| Compound | Symmetry | Functional | Result |
|---|---|---|---|
| orthorhombic MgRuPtSn | Pmmm | DFT-r2SCAN | Ru magnetic moment 0.11 μB |
| orthorhombic La2NiRhSi4 | Amm2 | DFT-r2SCAN | Ni magnetic moment 0.47 μB; Rh magnetic moment 0.28 μB |
| tetragonal NiRh12Ir3 | P4/mmm | DFT-r2SCAN | Ni magnetic moment 0.90 μB |
| cubic Cs2NaCmBr6 | Fm-3m | r2SCAN+rVV10 | local magnetic moment on Cm 6.72 μB |
| tetragonal Sc2ZrGa2 | P4/mbm | DFT-r2SCAN | Sc magnetic moment 0.22 μB; Zr magnetic moment 0.61 μB |
| hexagonal Sr5Mn3O12F | P63/m | r2SCAN+U | Mn magnetic moment 1.55 μB |
| monoclinic AgPuO(PO4) | C2/c | DFT-r2SCAN | Pu magnetic moment 3.51 μB |
| rhombohedral Rb4IrO6 | R-3c | DFT-r2SCAN | Ir magnetic moment 0.31 μB |
| monoclinic C5H11CoNO7S | P21 | r2SCAN+rVV10 | Co magnetic moment 2.56 μB |
| rhombohedral NiMn5(PO4)6 | R3 | r2SCAN+U | Ni magnetic moment -1.72 μB |
| C22H24CoN4O8 | P-1 | r2SCAN+rVV10 | Co magnetic moment 2.60 μB |
| RbNiRhBr6 | P312 | r2SCAN+U+rVV10 | Ni magnetic moment 1.64 μB; Br magnetic moment 0.04 μB |
| Fr2NaGdCl6 | Fm-3m | r2SCAN+rVV10 | Gd magnetic moment 6.94 μB |
| orthorhombic NpCm2N4 | Pbam | DFT-r2SCAN | Np magnetic moment 1.21 μB; local magnetic moment on Cm 6.36 μB |
| monoclinic CeVO3 (cerium(III) vanadium(III) oxide) | P21/c | r2SCAN+U | Ce magnetic moment 0.95 μB |
| orthorhombic K3Yb(BO3)2 | Pnnm | DFT-r2SCAN | Yb magnetic moment 0.94 μB |
| rhombohedral Ti3VSe6 | R-3 | DFT-r2SCAN | V magnetic moment 2.13 μB |
| monoclinic Li3YNp2Se6 | C2/m | DFT-r2SCAN | Np magnetic moment 3.71 μB |
| orthorhombic TaV5Ru6 | Cmmm | DFT-r2SCAN | Ta magnetic moment 0.08 μB |
| monoclinic HgCrNpO6 | C2/c | r2SCAN+U | Cr magnetic moment 1.67 μB; Np magnetic moment 1.06 μB |
| (NH4)2NbCl6 | Fm-3m | r2SCAN+rVV10 | Nb magnetic moment 0.63 μB |
| monoclinic K2NaPuBr6 | P21/c | r2SCAN+U | Pu magnetic moment 4.81 μB |
| tetragonal KCuAsO4 | I-4 | DFT-r2SCAN | Cu magnetic moment 0.70 μB; O magnetic moment 0.06 μB |
| tetragonal Nb2Ni9Cu | P4/mmm | DFT-r2SCAN | Cu magnetic moment 0.05 μB |